Computed values

Q: What does r2SCAN+rVV10 with HSE06 band edges give for Se on the Zn site (Se_Zn) in HgSe₃Zn₂ (space group Cc) (4a position with (x, y, z) = (0.0, 0.42, 0.0))?
A: The free-to-bound emission linewidth at room temperature (electron capture in charge state +1) is 0.35 eV.

Task: estimate the r2SCAN with HSE06 band edges result for interstitial Bi (Biᵢ) in Bi₁₂GeO₂₀ (space group I23) (remark: further charges may be stable).
Answer: photoluminescence linewidth at room temperature for recombination of a valence-band hole with the defect in charge state +2 0.44 eV

Task: estimate the r2SCAN+rVV10 with HSE06 band edges result for interstitial Se (Seᵢ) in ordered ZnTe₀.₂₅Se₀.₇₅ (space group P4̄3m).
Answer: photoluminescence linewidth at room temperature for recombination of a valence-band hole with the defect in charge state -2 0.46 eV

Task: estimate the r2SCAN with HSE06 band edges result for Tm on the U site (Tm_U) in O₁₂Tm₆U (space group R3̄) (remark: further charges may be stable).
Answer: free-to-bound emission linewidth at room temperature (electron capture in charge state -2) 0.60 eV

Task: estimate the r2SCAN with HSE06 band edges result for a substitutional W impurity at the Ta site (W_Ta) in S₃TaTl (space group Pnma).
Answer: photoluminescence linewidth at room temperature for recombination of a valence-band hole with the defect in charge state 0 0.33 eV

Q: What does r2SCAN with HSE06 band edges give for a substitutional P impurity at the Si site (P_Si) in zircon (O₄SiZr)?
A: The photoluminescence linewidth at room temperature for recombination of a valence-band hole with the defect in charge state 0 is 0.65 eV.

Q: What does HSE06 give for a substitutional Be impurity at the B site (Be_B) in h-BN (space group P6₃/mmc) (remark: further charges may be stable)?
A: The free-to-bound emission linewidth at room temperature (electron capture in charge state 0) is 0.54 eV.

Task: estimate the r2SCAN with HSE06 band edges result for a Mg vacancy (V_Mg) in ordered Mg₀.₂₅Zn₀.₇₅S (space group P4̄3m) (remark: further charges may be stable).
Answer: free-to-bound emission linewidth at room temperature (electron capture in charge state -1) 0.41 eV